Computed values

Task: estimate the r²SCAN result for Ti_Si substitutional defect at the coincidence-site interface of tetragonal-phase MoSi<sub>2</sub>(110) and Ta-terminated WC-structured TaN(0001) (area per solute 0.71 nm², supercell with 4:9 surface cells, rotation angle 0.1°, in-plane strains in TaN of 2.8% and 2.5%) (remark: this method missed its lab check; an idealized interface, with no sites tried inside the TaN; the host has moments that may be an artifact; the conductor would break within itself first).
Answer: Rice-Wang change in work of separation per solute atom, solute on the MoSi<sub>2</sub> fracture surface (negative if embrittling) -0.41 eV and shift in the work of separation per unit interface area due to segregation, for cleavage leaving the solute on MoSi<sub>2</sub> -0.09 J m⁻²

Task: estimate the r²SCAN result for W substituting for Si at the Σ5 (310)[001] symmetric tilt grain boundary in fluorite CoSi2 (one solute atom per 0.89 nm²) (remark: not checked against measurements; the fracture surfaces are metastable; the host has moments that may be an artifact).
Answer: Δ(2γ_int) per solute atom in the Rice-Wang model, solute in the as-cleaved position (negative = embrittling) 0.88 eV, solute-induced change in work of separation, without solute migration to a more stable surface site 0.16 J m⁻² and surface binding energy of the solute with respect to a substitutional site in bulk CoSi<sub>2</sub>, solute left in place on cleavage, negative for binding 0.23 eV

Task: estimate the RPBE result for Ru at the Rh(111)/TiN(111) coincidence interface with N-terminated TiN (area per solute 1.00 nm², supercell with 16:13 surface cells, rotation angle 13.9°, in-plane strains in TiN of -0.4% and -0.4%) (remark: the same calculation in r2SCAN missed its lab check; an idealized interface, with no sites tried inside the TiN).
Answer: Rice-Wang change in work of separation per solute atom, solute on the TiN fracture surface (negative if embrittling) 0.94 eV

Task: estimate the RPBE result for Cr solute at the Σ5(210)[001] STGB in fcc Rh (Γ = 1/0.81 atoms/nm²) (remark: only its sign in r2SCAN was checked against measurements).
Answer: solute-induced change in the work of separation per solute atom in the Rice-Wang model, lowest-energy site on either fracture surface (negative = embrittling) 0.00 eV

Task: estimate the r²SCAN result for Cu substituting for Al at the coincidence interface of RuAl(110) with Si-terminated 3C-SiC(111) (area per solute 1.64 nm², supercell with 13:20 surface cells, rotation angle 16.1°, in-plane strains in SiC of 0.8% and -1.3%) (remark: this method missed its lab check; an idealized interface, with no sites tried inside the SiC; the host has moments that may be an artifact; includes a transfer of charge that parted faces wouldn't have).
Answer: Rice-Wang change in work of separation per solute atom, solute on the SiC fracture surface (negative if embrittling) 2.05 eV and shift in the work of separation per unit interface area due to segregation, for cleavage leaving the solute on SiC 0.20 J m⁻²

Task: estimate the GGA-PBEsol result for Bi at the Σ5 symmetric tilt grain boundary with [001] tilt axis and (310) GB plane in bcc Mo (Γ = 1/0.78 atoms/nm²) (remark: only its sign in r2SCAN was checked against measurements).
Answer: Δ(2γ_int) per solute atom in the Rice-Wang model, solute in the as-cleaved position (negative = embrittling) -3.30 eV

Task: estimate the RPBE result for Ag solute at the (10-13)[1-210] symmetrical tilt grain boundary in hcp Ru (Γ = 1/0.67 atoms/nm²) (remark: only its sign in r2SCAN was checked against measurements).
Answer: Δ(2γ_int) per solute atom in the Rice-Wang model, solute in the as-cleaved position (negative = embrittling) -1.59 eV

Q: What does RPBE give for nickel at the coincidence-lattice interface between Rh(111) and the N-terminated (000-1) face of wurtzite-structure AlN (area per solute 0.75 nm², supercell with 4:3 surface cells, rotation angle 30°, in-plane strains in AlN of -0.1% and -0.1%) (remark: the same calculation in r2SCAN missed its lab check; an idealized interface, with no sites tried inside the AlN; includes a transfer of charge that parted faces wouldn't have)?
A: The Rice-Wang change in work of separation per solute atom, solute on the AlN fracture surface (negative if embrittling) is -0.53 eV.

Task: estimate the rev-vdW-DF2 result for interstitial F at the coincidence interface of tetragonal MoSi2(110) with two sheets of graphene (1 solute atom/0.71 nm², supercell matching 4:13 surface cells, rotation θ = 13.9°, ε(graphene) = 2.1%, 1.8%) (remark: the same calculation in r2SCAN missed its lab check; an idealized interface, with no sites tried inside the graphene).
Answer: Rice-Wang change in work of separation per solute atom, solute on the MoSi<sub>2</sub> fracture surface (negative if embrittling) -0.67 eV

Task: estimate the r²SCAN result for argon at the coincidence-lattice interface between the (001) faces of Mo and TiN (area per solute 0.79 nm², supercell with 8:9 surface cells, rotation angle 45°, in-plane strains in TiN of -0.7% and -0.7%) (remark: this method missed its lab check; an idealized interface, with no sites tried inside the TiN; a lower, rearranged form isn't counted).
Answer: solute-induced change in the work of separation per solute atom in the Rice-Wang model, solute on the Mo side after fracture (negative = embrittling) -4.79 eV and ΔW<sub>sep</sub> (solute on the Mo fracture surface) -0.97 J m⁻²

Task: estimate the RPBE result for Ti on a Ru site at the Σ7 (321)[-111] symmetric tilt grain boundary of CsCl-structured RuAl (Γ = 1/1.00 atoms/nm²) (remark: not checked against measurements).
Answer: Δ(2γ_int) per solute atom in the Rice-Wang model, solute in the as-cleaved position (negative = embrittling) 0.02 eV

Q: What does GGA-PBEsol give for Sc-site P at the commensurate Al<sub>3</sub>Sc(111)/TiN(111) heterointerface, N-terminated on the TiN side (area per solute 0.87 nm², supercell with 1:4 surface cells, rotation angle 0°, in-plane strains in TiN of -3.4% and -3.4%) (remark: the same calculation in r2SCAN missed its lab check; an idealized interface, with no sites tried inside the TiN; the conductor would break within itself first)?
A: The Rice-Wang change in work of separation per solute atom, solute on the Al<sub>3</sub>Sc fracture surface (negative if embrittling) is -0.27 eV.

Q: What does RPBE give for substitutional Co on Ru sites at the RuAl(110)/TaN(0001) interface (WC-type TaN, Ta-terminated) (area per solute 1.51 nm², supercell with 6:10 surface cells, rotation angle 24.7°, in-plane strains in TaN of 1.6% and -0.5%) (remark: the same calculation in r2SCAN missed its lab check; an idealized interface, with no sites tried inside the TaN; the conductor would break within itself first)?
A: The Rice-Wang change in work of separation per solute atom, solute on the RuAl fracture surface (negative if embrittling) is 0.07 eV.

Task: estimate the r²SCAN result for F-doped Σ11 (113)[1-10] symmetric tilt grain boundary in fcc Al (Γ = 1/0.93 atoms/nm²) (remark: only its sign was checked against measurements).
Answer: Δ(2γ_int) per solute atom in the Rice-Wang model, solute in the as-cleaved position (negative = embrittling) -1.05 eV and solute-induced change in work of separation, without solute migration to a more stable surface site -0.18 J m⁻²

Q: What does r²SCAN give for bismuth segregated at the Cu(111)∥Ti(0001) coincidence interface (one solute atom per 0.66 nm², with Ti strained -0.6% and -0.6% to fit a 4:3 surface-cell match at 30° rotation) (remark: this method missed its lab check; an idealized interface, with no sites tried inside the Ti; the conductor would break within itself first)?
A: The solute-induced change in the work of separation per solute atom in the Rice-Wang model, solute on the Ti side after fracture (negative = embrittling) is -3.10 eV and the ΔW<sub>sep</sub> (solute on the Ti fracture surface) is -0.75 J m⁻².

Task: estimate the RPBE result for tin segregated at the Ru(0001)∥Ta-terminated WC-type TaN(0001) coincidence interface (area per solute 1.01 nm², supercell with 16:13 surface cells, rotation angle 13.9°, in-plane strains in TaN of 2.2% and 2.2%) (remark: the same calculation in r2SCAN missed its lab check; an idealized interface, with no sites tried inside the TaN; the conductor would break within itself first).
Answer: Rice-Wang change in work of separation per solute atom, solute on the TaN fracture surface (negative if embrittling) -1.66 eV

Task: estimate the RPBE result for Mg at the coincidence interface of Ru(0001) with N-terminated wurtzite AlN(000-1) (one solute atom per 0.76 nm², matched at 4:3 surface cells, rotated by 30°, AlN strained by 0.5% and 0.5%) (remark: the same calculation in r2SCAN missed its lab check; an idealized interface, with no sites tried inside the AlN).
Answer: solute-induced change in the work of separation per solute atom in the Rice-Wang model, solute on the Ru side after fracture (negative = embrittling) 0.05 eV

Q: What does RPBE give for Cu in place of W at the coincidence heterointerface of tetragonal WSi<sub>2</sub>(110) and Si-terminated zinc-blende (3C) SiC(111) (area per solute 0.71 nm², supercell with 4:9 surface cells, rotation angle 0.2°, in-plane strains in SiC of -1.7% and -2.5%) (remark: the same calculation in r2SCAN missed its lab check; an idealized interface, with no sites tried inside the SiC)?
A: The Rice-Wang change in work of separation per solute atom, solute on the WSi<sub>2</sub> fracture surface (negative if embrittling) is -1.15 eV.

Q: What does GGA-PBEsol give for Pd on the Cu sublattice at the Σ5 (310)[001] symmetric tilt GB of θ-phase CuAl<sub>2</sub> (Γ = 1/0.91 atoms/nm²) (remark: not checked against measurements)?
A: The Δ(2γ_int) per solute atom in the Rice-Wang model, solute in the as-cleaved position (negative = embrittling) is 0.18 eV.

Task: estimate the GGA-PBEsol result for interstitial O at the Σ7 (21-30) twin boundary in WC-type TaN (Γ = 1/0.90 atoms/nm²) (remark: not checked against measurements; the cut leaves faces that lie above the crystal's plain ones).
Answer: solute-induced change in the work of separation per solute atom in the Rice-Wang model, lowest-energy site on either fracture surface (negative = embrittling) -1.84 eV

Task: estimate the RPBE result for Cr at the Rh(111)/α-Al<sub>2</sub>O<sub>3</sub>(0001) coincidence interface with Al-terminated α-Al<sub>2</sub>O<sub>3</sub> (area per solute 0.75 nm², supercell with 3:1 surface cells, rotation angle 30°, in-plane strains in Al<sub>2</sub>O<sub>3</sub> of -2.2% and -2.2%) (remark: the same calculation in r2SCAN missed its lab check; an idealized interface, with no sites tried inside the Al2O3; the cell's two interfaces act on each other across the thin layer).
Answer: solute-induced change in the work of separation per solute atom in the Rice-Wang model, solute on the Rh side after fracture (negative = embrittling) 0.00 eV

Q: What does GGA-PBEsol give for niobium impurity at the CSL Σ3 (111)[1-10] symmetric tilt boundary in face-centred cubic copper (Γ = 1/0.66 atoms/nm²) (remark: only its sign in r2SCAN was checked against measurements)?
A: The solute-induced change in the work of separation per solute atom in the Rice-Wang model, lowest-energy site on either fracture surface (negative = embrittling) is -0.04 eV.

Q: What does r²SCAN give for Ti substituting for Co at the coincidence interface of Si-terminated CoSi2(111) with Ti(0001) (one solute atom per 0.86 nm², with Ti strained -2.2% and -2.2% to fit a 7:12 surface-cell match at 10.9° rotation) (remark: this method missed its lab check; an idealized interface, with no sites tried inside the Ti; the partner has distorted; the host has moments that may be an artifact; the interface was relaxed in a higher electronic state; the conductor would break within itself first)?
A: The Rice-Wang change in work of separation per solute atom, solute on the CoSi<sub>2</sub> fracture surface (negative if embrittling) is -0.51 eV and the shift in the work of separation per unit interface area due to segregation, for cleavage leaving the solute on CoSi<sub>2</sub> is -0.10 J m⁻².

Task: estimate the rev-vdW-DF2 result for Cu at the coincidence interface of Ir(111) with two sheets of graphene (one solute atom per 0.83 nm², matched at 13:16 surface cells, rotated by 13.9°, graphene strained by -0.5% and -0.5%) (remark: the same calculation in r2SCAN missed its lab check; an idealized interface, with no sites tried inside the graphene).
Answer: Rice-Wang strengthening energy per solute atom (negative if embrittling) with the solute on the graphene fracture surface 3.03 eV